First-principles data

Crystal, Case, Theory, Remark, Switching barrier [meV per formula unit], "Energy of the reversed state relative to the start, with the dopants left in place [meV per formula unit]", Spontaneous polarization (half the charge switched along c) [μC/cm²]
wurtzite-structure ZnO with 8.33% of its cation sites occupied by Be, "(0001)-oriented film at +2% epitaxial strain, biaxial, one Zn44Be4O48 special quasirandom structure, uniform switching through the hexagonal layered (h-BN-type) phase", r²SCAN, not checked against measurements, 162.8, 0.0, 79.2